compound	space group	theory	E_surf for the lowest-energy termination of the most easily formed face in the N-rich limit [J m⁻²]	WF of the most easily formed facet in its most stable termination at the nitrogen-rich chemical potential limit [eV]
TaTi7N8	Fm-3m, cubic	r²SCAN	1.46	2.74